{"compound": "KNaSnTe5", "space_group": "I4/mcm", "method": "hybrid DFT (HSE06)", "calculated Eg [eV]": 0.82}